Simulation summary

| crystal | space group | functional | remark | E_form [eV/atom] | lab value |
|---|---|---|---|---|---|
| Tb8FeAl3 | P63mc | PBE | - | -0.2 | - |
| Ga2AlN3 | No. 186 | PET-OMAD-S (machine-learned potential) | - | -0.9 | - |
| Nb3TiO8 | No. 21 | r²SCAN | doubtful: it includes the strain energy of another functional's geometry | -2.9 | - |
| CdZnTe2 | R-3m | PBEsol+D3(BJ) | doubtful: it includes the strain energy of another functional's geometry | -0.1 | - |
| NbMo3As4 | No. 6 | optB86b-vdW | doubtful: it includes the strain energy of another functional's geometry | -0.3 | - |
| In2BSb3 | P-3m1 | revPBE+D3(BJ) | - | 0.3 | - |
| YAlO3 | No. 160 | PBE | - | -3.2 | YAlO3 (perovskite, Pnma): formation enthalpy = -1813.4 kJ/mol (298 K) |
| VSiC2 | P3m1 | MACE-MPA-0 (machine-learned potential) | - | 0.0 | - |